DFT-LDA run on In₂Ga₃PAs₄ (space group #44), (100)-oriented surface, 8.2 Å thick film finished: electron affinity χ = 4.1 eV
r2SCAN meta-GGA run on Cs2SrCdAs2 (space group P-4m2), P substituting for As, 1 in 16 finished: energy of substitution = 0.3 eV
optPBE-vdW run on Fe₈Pt (space group #139), neutral antisite Pt on the Fe sublattice (next to 13 Fe and 1 Pt), 27-site supercell, μ_Fe at the Fe-rich limit (remark: doubtful: it includes the strain energy of another functional's geometry) finished: formation energy E_f = 0.0 eV
SOGGA11 run on orthorhombic copper germanium selenide finished: average DOS within approximately ±0.4 eV of the Fermi level = 0.203 states/eV per atom
BEEF-vdW run on 2H delafossite silver aluminate, Ru-on-Al substitution, 1 of 8 replaced finished: total spin magnetic moment of the cell = 1.001 μ_B, largest local spin magnetic moment μ_spin = 0.840 μ_B
optPBE-vdW run on Ta2Sn2S7Se (space group P3m1), As substituting for S (site 1 of 7), 1 in 28 finished: energy of substitution = 1.8 eV
HSE06 hybrid DFT run on lithium (Li) (space group #71) finished: average DOS within approximately ±0.4 eV of the Fermi level = 0.390 states/eV per atom
DD-RSH-CAM run on LuH2O2Cl (space group Pnma) finished: theoretical widest DOS gap near the Fermi level EF = 8.245 eV, theoretical gap between the highest occupied and lowest unoccupied levels = 8.245 eV
r2SCAN meta-GGA run on YMn2PN (space group Cmcm) finished: average DOS within approximately ±0.2 eV of the Fermi level = 0.412 states/eV per atom, spin polarization P close to the Fermi level = 13.22 %, largest local spin magnetic moment μ_spin = 2.441 μ_B
r2SCAN meta-GGA run on Fe₅PtPdNi₃ (space group #99), (110)-oriented surface, 7.3 Å thick film finished: WF = 4.7 eV
r2SCAN+D3(BJ) run on InGaSeTe (space group #186) (remark: doubtful) finished: electron band mass = 0.12 m0
HSE06 hybrid DFT run on SrB₂C₂ (space group #140) finished: theoretical band gap Eg = 0.9 eV
r2SCAN meta-GGA run on CaRhP (space group P213), (001) surface, 12.3 Å film finished: WF = 3.8 eV
SevenNet-l3i5 (machine-learned potential) run on Fe₃Co₃PdNi₉ (space group #6), Au-on-Co substitution (next to 1 Co, 2 Fe, 7 Ni and 2 Pd), 1 of 6 replaced finished: energy of substitution = 0.4 eV
HSE06 hybrid DFT run on MoRh3Zn2 (space group P4/mmm) finished: average DOS within approximately ±0.2 eV of the Fermi level = 0.448 states/eV per atom
DFT (PBEsol) run on La₂PdNiCu (space group #11) finished: Debye temperature from elastic constants = 177.4 K
HSE06 hybrid DFT run on LaLu₂TaO₇ (space group #63), Nb-on-Ta substitution, 1 of 4 replaced (remark: doubtful: it includes the strain energy of another functional's geometry) finished: energy of substitution = 0.8 eV
TM run on TiRhCuSn (space group #216) (remark: doubtful: it includes the strain energy of another functional's geometry) finished: formation energy per atom = -0.5 eV/atom
r2SCAN meta-GGA run on Y₃Cu₂Ga₇ (space group #166), neutral vacant Ga site (6-fold site), supercell of 48 atoms finished: average DOS within approximately ±0.4 eV of the Fermi level = 0.365 states/eV per atom
HSE06+D3(BJ) run on HfI3 (space group P-31m) finished: theoretical widest DOS gap near the Fermi level EF = 0.727 eV, theoretical gap between the highest occupied and lowest unoccupied levels = 0.000 eV
r2SCAN+SOC run on Nb₃B₄ (space group #12), Ti-on-Nb substitution (7-fold site), 1 of 15 replaced (remark: doubtful: it includes the strain energy of another functional's geometry) finished: energy of substitution = -0.6 eV
PET-OMat-S (machine-learned potential) run on CaLa₂Cu₃ (space group #123) finished: mean atomic volume = 24 Å³/atom
HSE06 hybrid DFT run on Sr2FeTaO6, (010) film, about 11 Å thick, with Se for the outermost O (remark: doubtful: the result may owe much to the strain of another method's geometry) finished: magnetic moment = 0.4 μB/atom
r2SCAN+rVV10 run on As₃Se₄ (space group #166), isolated sheet, 2-layer slab (remark: doubtful) finished: average DOS within approximately ±0.2 eV of the Fermi level = 0.379 states/eV per atom